Simulation summary

Calculations on Cl substituting for Al at the Σ3 (112)[11̄0] symmetric tilt grain boundary in RhAl with the CsCl structure (one solute per 0.87 nm² of boundary area) with r2SCAN (remark: not checked against measurements) yield an effect of solute on work of separation, per solute atom, Rice-Wang (positive = cohesion-enhancing, negative = embrittling), ground-state solute site on either fracture surface of -4.04 eV, a W_sep(segregated) − W_sep(clean), solute at the lowest-energy site on either fracture surface of -0.74 J/m^2 and a fracture-surface segregation energy, lowest over the sites of both surfaces, relative to substitutional solute in bulk RhAl (negative = attractive) of -5.09 eV.
Calculations on the reaction MoCp2H2 → MoH(C5H5)2* + H* (MoCp2H2 = bis(cyclopentadienyl)dihydridomolybdenum) at a full inhibitor layer of (dimethylamino)trimethylsilane (bound by SiMe3(NMe2) → SiC5H14N* + ½ H2; 2.0 per nm²), less one molecule per cell, on bare W(110) (1.48 nm² cell, gas at 10 Pa) with transition-state theory on r²SCAN+rVV10 (remark: not checked against measurements; assumes that the H is carried off; from a constrained structure, not a true saddle; with estimated vibrations) yield a log10 of the net rate per site in s⁻¹ at 150 °C, for this reaction in the absence of competing ones of 4.2, a log10 of the net rate per site in s⁻¹ at 250 °C, for this reaction in the absence of competing ones of 4.2 and a log10 of the net rate per site in s⁻¹ at 350 °C, for this reaction in the absence of competing ones of 4.1.
With PBEsol, we obtain for a substitutional scandium dopant in fcc Rh (remark: this method missed its lab check) a change in defect formation energy at -1.5% volumetric strain under hydrostatic deformation of 107 meV, a change in defect formation energy at +1.5% volumetric strain under hydrostatic deformation of -108 meV, a change in defect formation energy at -2% biaxial strain in the (111) plane of 201 meV, a change in defect formation energy at +2% biaxial strain in the (111) plane of -218 meV, a formation energy change ΔE_form (uniaxial stress ∥ [100], -1% strain) of 26 meV and a formation energy change ΔE_form (uniaxial stress ∥ [100], +1% strain) of -30 meV.
With RPBE on r²SCAN geometries, we obtain for substitutional molybdenum on the zirconium site in ZrN [Fm3̄m] (element-rich limits at μi = μi(pure element) or where a vacancy formation energy reaches zero, other compounds neglected) (remark: not checked against measurements) a defect formation energy of dissolved Mo, Zr-rich chemical potentials, bulk Mo reference of 2.61 eV and a defect formation energy of dissolved Mo, N-rich chemical potentials, bulk Mo reference of 0.64 eV.